Computed values

ωB97M-V//PBE0-D3(BJ) predicts that the gas-phase reaction Hf(MeCp)2Me(OMe) + NH3 → Hf(MeCp)Me(NH2)(OMe) + MeCpH (remark: not checked against measurements; the barrier from the reactants' complex may be much higher) has a ΔH‡ (298 K), one step, relative to separated reactants of 136.3 kJ/mol, a one-step free-energy barrier at T = 298 K and p = 1 bar, measured from the isolated reactants of 179 kJ/mol, a one-step free-energy barrier at T = 500 K and p = 1 bar, measured from the isolated reactants of 211 kJ/mol and a one-step free-energy barrier at T = 700 K and p = 1 bar, measured from the isolated reactants of 242 kJ/mol.